Simulation summary

At the RPBE+D3 level, BiSbTe3 (No. 11) (remark: doubtful: the gap is so narrow that the bands may be crossed or inverted) shows a theoretical band gap of 0.10 eV.

At the HSE06@PBE level, a 2D sheet of ordered W0.5Mo0.5O3 (No. 6) (1L) shows a theoretical band gap of 2.75 eV.